First-principles data

With DFT (PBEsol), we obtain for a P substitutional on S in UPd2S4 (space group C2/c) (1 in 16) a lattice parameter a of 8.975 Å, a lattice parameter b of 11.80 Å, a unit-cell parameter c of 6.334 Å, a mean distance between the dopant and its 2 nearest neighbours of 2.301 Å and a change in cell volume per atom of -1.379 %.
With DFT (PBEsol), we obtain for RhCo8S8 (space group I4/mmm) a DOS near E_F (about ±0.4 eV) of 0.417 states/eV per atom.
Calculations on the cementite-type Cr3C (0 1 0) surface (6.6 Å film) with DFT (PBEsol) yield a magnetization M of 0.12 μB/atom.
Calculations on Au substituting for Ir in IrCoCu2Al6 (space group P3m1) (1 in 4) with SOGGA yield a DOS near E_F (about ±0.4 eV) of 0.261 states/eV per atom.
Calculations on the (110) surface of Li2CaBr4 (space group C2/m) (4.0 Å film) with HISS yield an ionization potential of 8.10 eV.
With DFT (PBEsol), we obtain for LiZnCdGaSe4 (space group I-4) a longitudinal wave speed c_L in a polycrystal of 3.869 km s⁻¹, a polycrystalline shear wave velocity of 1.969 km s⁻¹ and a Θ_D (elastic) of 227.3 K.
With MACE-MPA-0 (machine-learned potential), we obtain for a Tl substitutional on In (site 2 of 3) in Pt3In2 (space group P63/mmc) (1 in 16) an energy of substitution of 0.96 eV.
Calculations on a neutral In vacancy defect (4-fold site) in SnGeIn4Se8 (space group R3m) (28-atom cell, from the pure elements) with hybrid DFT (HSE06) (remark: doubtful: it includes the strain energy of another functional's geometry) yield a defect formation energy of 0.19 eV.
With hybrid DFT (HSE06), we obtain for the Ca2Ni2GaC (1 0 0) surface (space group Immm) (4.0 Å film) a DOS near E_F (about ±0.2 eV) of 1.042 states/eV per atom.
With SOGGA, we obtain for the ScHf2NiCu2Al3 (0 1 0) surface (space group Amm2) (22.3 Å film) a WF of 3.60 eV.
With DFT (r2SCAN), we obtain for a neutral Nb antisite on the Ta site (next to 8 Ta) in Ta6NbMo (space group Cmmm) (32-atom cell, from the pure elements) a defect formation energy of -0.02 eV.
With DFT (PBEsol), we obtain for an In substitutional on Sn in Zr5Sn3Si (space group P63/mcm) (1 in 12) an energy of substitution of 0.87 eV.
Calculations on KNa2VO4 (space group I-42m) with PET-OMat-S+D3(BJ) (machine-learned potential) yield a c44 of 20.99 GPa, a Hill-averaged Poisson ratio of 0.314, a longitudinal wave speed c_L in a polycrystal of 5.040 km s⁻¹, a polycrystalline shear wave velocity of 2.626 km s⁻¹ and a Θ_D (elastic) of 353.9 K.
With rVV10, we obtain for a Br substitutional on O in tetragonal tin monoxide (1 in 16) a DOS near E_F (about ±0.4 eV) of 0.135 states/eV per atom.
With AM05, we obtain for the (110) surface of NiAu4Cu5 (space group P4/mmm) (4.1 Å film) a WF of 5.07 eV.
Calculations on a neutral F vacancy defect in BaRuO4F (space group C2/m) (28-atom cell) with HISS yield a total spin moment per cell of 5 μB.
Calculations on SrCuMnGe2 (space group I-4m2) with DFT (PBEsol) yield a compression modulus of 75 GPa.
Calculations on a Sr substitutional on Y in YCu2Ga2 (space group I4/mmm) (1 in 5) with HISS (remark: doubtful: the average over energy may be far from the value at the Fermi level itself, and can even change the other way) yield a DOS near E_F (about ±0.4 eV) of 0.370 states/eV per atom.
With PBEsol+U, we obtain for LaCrF6 (space group Fm-3m) a polycrystalline shear modulus in the Voigt-Reuss-Hill approximation of 30.14 GPa, a Hill-averaged Young's modulus of 80.89 GPa, a c11 of 221.3 GPa, a c12 of 17.46 GPa, a c44 of 8.97 GPa and a highest spin moment of any atom of 2.823 μB.
Calculations on the (100) surface of Pt3Cu4 (space group C2/m) (15.6 Å film) with hybrid DFT (HSE06) yield a calculated electronic band gap of 0.00 eV.
Calculations on the (10-11) surface of Ru2Rh (space group P-3m1) (9.2 Å film) with DFT (PBEsol) yield a DOS near E_F (about ±0.2 eV) of 1.392 states/eV per atom.
Calculations on an In substitutional on Ag in Mo5Ag2 (space group I4/mmm) (1 in 10) with r2SCAN+SOC (remark: doubtful: it includes the strain energy of another functional's geometry) yield an energy of substitution of -0.97 eV.
With DFT (PBEsol), we obtain for the WRh3 (0 0 1) surface (space group Pmmn) (14.2 Å film) a WF of 5.06 eV.
Calculations on ZrV2Ru3 (space group P4/mmm) with hybrid DFT (HSE06) yield a DOS near E_F (about ±0.2 eV) of 0.410 states/eV per atom.